When an In atom (neighbours O at 2.04, 2.06, 2.14, 2.28 and 2.30 Å; nearest metal Ga at 3.29 Å; 5.08 Å from the defect) at an O vacancy (charge +1; the missing O was bonded to 1 In and 2 Ga; nearest metals Ga at 2.1 Å, Ga at 2.5 Å, In at 2.6 Å, In at 3.3 Å and Ga at 3.3 Å) in amorphous In-Ga oxide (In:Ga = 2:1) is calculated with LAK on r2SCAN geometries (remark: a learned potential made the glass; it may ionize in a larger cell; this form is never the stable one in HSE06), the net s spin on the atom (in its PAW sphere) is 0.008 electrons, the net p spin on the atom (in its PAW sphere) is 0.003 electrons and the net d spin on the atom (in its PAW sphere) is 0.001 electrons.

When an In atom (neighbours O at 2.05, 2.08, 2.11, 2.20 and 2.25 Å; nearest metal Zn at 3.01 Å; 4.55 Å from the defect) at an O vacancy (charge +1; the missing O was bonded to 3 In and 1 Ga; nearest metals In at 1.8 Å, Ga at 2.0 Å, In at 2.5 Å, In at 2.6 Å and Zn at 3.2 Å) in amorphous InGaZnO4 of low density (5.53 g/cm³) is calculated with r2SCAN (remark: a learned potential made the glass; this form is never the stable one in HSE06), the net s spin on the atom (in its PAW sphere) is 0.002 electrons, the net p spin on the atom (in its PAW sphere) is 0.000 electrons and the net d spin on the atom (in its PAW sphere) is 0.001 electrons.